Calculated properties

LDA run on niobium vanadium oxide (NbVO5) (Cm, #8), (010) facet, d_slab = 7.5 Å finished: electron affinity (EA) = 5.43 eV
WC run on SnSi2Ge3 (P3m1, #156), neutral vacant Si site (site 2 of 2), calculated in a cell of 24 atoms finished: N(E) within ~0.4 eV of EF = 0.194 states/eV per atom
SevenNet-l3i5 (machine-learned potential) run on sodium lithium tantalum oxide (NaLiTa2O6) (R3, #146) finished: ΔEf = -2.66 eV per atom
LDA run on MnFe (Pm-3m) finished: N(E) within ~0.2 eV of EF = 1.201 states/eV per atom, mean Fermi speed = 2.947 10⁵ m/s, degree of spin polarisation around EF = 53.14 %, largest single-site spin moment (m_max) = 1.577 μB
PBE run on NaAlSSe (R3m, #160), (11-20) facet, d_slab = 5.4 Å finished: electron affinity (EA) = 2.82 eV
PW91 run on Mo2CrWB16 (P-1) (remark: doubtful: it includes the strain energy of another functional's geometry) finished: MoCrB8–MoWB8 mixing energy (C2/m endmembers as reference) = 5.343 meV atom⁻¹
PET-OMat-S (machine-learned potential) run on Pt2GeSi (Pmma, #51) finished: ΔEf = -0.47 eV per atom
PBE run on lanthanum nickel silicide (LaNiSi) (I41md, #109), (110) facet, d_slab = 5.9 Å finished: mean nearest-neighbour distance = 2.490 Å, extent of the slab's atomic coordinates along the surface normal = 4.250 Å, shortest interatomic contact = 2.245 Å
r2SCAN run on In5Al3P2Sb6 (Pm, #6) finished: calculated energy gap = 0.38 eV
PBE run on HfTiO4 (I41/amd), (110) surface, 7.2 Å film finished: electron affinity (EA) = 4.51 eV
PBE run on chromium bromide (CrBr3), two-dimensional crystal (remark: doubtful) finished: me* = 6.54 m₀
r2SCAN run on lutetium thallium selenide (LuTlSe2) (R-3m, #166), P on the Se site, doped with 25% phosphorus finished: cell parameter a = 4.061 Å, c lattice constant = 22.35 Å, average distance from the dopant site to its 3 nearest neighbors = 2.788 Å, change in cell volume per atom = -4.994 %